{"formula": "cubic Nb4Si3C", "sg": "Pm-3m, no. 221", "xc": "GGA-PBE", "volume [Å³ per atom]": 16}
{"formula": "tetragonal KMgSb", "sg": "P4/nmm, no. 129", "xc": "DFT-LDA", "calculated band gap [eV]": 1.2}
{"formula": "HfRe2S3Se3", "case": "sheet", "xc": "HSE", "remark": "doubtful", "ionization potential [eV]": 5.6}
{"formula": "In", "sg": "I4/mmm", "case": "(100) surface, 6.7 Å film", "xc": "DFT-LDA", "remark": "doubtful", "density of states within about 0.2 eV of the Fermi level [states/eV per atom]": 0.509}
{"formula": "monoclinic CoNiAl2 (0 0 1)", "sg": "P21, no. 4", "case": "9.1 Å film", "xc": "GGA-PBEsol", "density of states within about 0.2 eV of the Fermi level [states/eV per atom]": 0.626}
{"formula": "rhombohedral NaLiSbNbO6", "sg": "R3, no. 146", "case": "Mo-on-Sb substitution, 1 in 4", "xc": "PBE0", "calculated gap between filled and empty levels [eV]": 2.332, "net spin moment of the cell [μB]": 1, "largest spin moment on one atom [μB]": 0.436}
{"formula": "rhombohedral cadmium silicon diphosphide (CdSiP2)", "sg": "R3m, no. 160", "xc": "SevenNet-0 (machine-learned potential)", "volume [Å³ per atom]": 22}
{"formula": "hexagonal tungsten sulfide selenide (WSeS)", "sg": "P-6m2, no. 187", "case": "neutral vacancy on the W sublattice (next to 6 Se), 24-atom cell", "xc": "PBE+D3(BJ)", "calculated gap between filled and empty levels [eV]": 0.000}
{"formula": "TiWSi4", "sg": "F222", "case": "(110) surface, 4.1 Å film", "xc": "rev-vdW-DF2", "work function [eV]": 4.4}
{"formula": "NiCuAl", "sg": "P3m1", "case": "(11-20) surface, 6.7 Å film", "xc": "GGA-PBE", "mean distance to the nearest neighbour [Å]": 2.421, "distance between the film's outermost nuclei [Å]": 5.763, "shortest distance between two atoms [Å]": 2.333}
{"formula": "Sb2SeSTe", "sg": "Pm", "xc": "PBE+D3(BJ)", "mean distance from Se to its 3 nearest neighbours [Å]": 2.881, "mean distance from S to its 3 nearest neighbours [Å]": 2.790}
{"formula": "TaMo3S6Se2", "sg": "Pm", "case": "neutral S vacancy (site 5 of 6), 24-atom cell", "xc": "PBE+D3(BJ)", "density of states within about 0.4 eV of the Fermi level [states/eV per atom]": 0.349}
{"formula": "wurtzite cadmium(II) selenide", "xc": "PBE+D4", "calculated band gap [eV]": 0.6, "measured": "band gap 1.75 eV (wurtzite, 298 K)"}
{"formula": "GdY2N3", "sg": "P-3m1", "case": "(11-20) surface, 5.2 Å film", "xc": "GGA-PBEsol", "work function [eV]": 2.7}
{"formula": "Zr2N", "sg": "P42/mnm", "case": "O substituting for N, 25% O", "xc": "r²SCAN", "density of states within about 0.4 eV of the Fermi level [states/eV per atom]": 0.448}
{"formula": "cubic elemental lithium (Li)", "sg": "Fm-3m, no. 225", "case": "(1 1 0) slab, 9.2 Å film", "xc": "r²SCAN", "density of states within about 0.2 eV of the Fermi level [states/eV per atom]": 0.528}
{"formula": "cubic manganese(II) chromite (MnCr2O4)", "sg": "Fd-3m, no. 227", "case": "neutral vacancy on the Mn sublattice, 28-atom cell", "xc": "r²SCAN", "remark": "doubtful: the moment doesn't fit the electron count, so bands are partly filled on this k-mesh", "net spin moment of the cell [μB]": 7.198, "largest spin moment on one atom [μB]": 4.385}
{"formula": "orthorhombic GaAl2P2As", "sg": "Imm2, no. 44", "case": "neutral O interstitial, 30-atom cell, from the pure elements", "xc": "SCAN", "remark": "doubtful: it includes the strain energy of another functional's geometry", "defect formation energy [eV]": -2.2}
{"formula": "orthorhombic barium monosilicide (BaSi)", "sg": "Cmcm, no. 63", "case": "(1 0 0) slab, 9.9 Å film", "xc": "GGA-PBEsol", "mean distance to the nearest neighbour [Å]": 2.845, "distance between the film's outermost nuclei [Å]": 7.685, "shortest distance between two atoms [Å]": 2.412}
{"formula": "rhombohedral CdHgSSe (11-20)", "sg": "R3m, no. 160", "case": "8.4 Å film", "xc": "DFT-LDA", "electron affinity [eV]": 4.8}
{"formula": "trigonal HfSeTe", "sg": "P3m1, no. 156", "case": "sheet, 3 layers", "xc": "DFT-LDA", "remark": "doubtful", "work function [eV]": 5.1}
{"formula": "orthorhombic SrIn2Al2 (1 0 0)", "sg": "Imm2, no. 44", "case": "9.4 Å film", "xc": "r2SCAN+rVV10", "calculated band gap [eV]": 0.0}
{"formula": "monoclinic In6Ga6P9SbAs2", "sg": "Pm, no. 6", "xc": "GGA-PBEsol", "energy of mixing from In2Ga2P3As and In2Ga2P3Sb in the Pmm2 structure [meV/atom]": 2.559}
{"formula": "tetragonal Ti2CTe2", "sg": "I4/mmm, no. 139", "case": "sheet, 2 layers", "xc": "r2SCAN+rVV10", "cleavage energy [J/m²]": 0.4}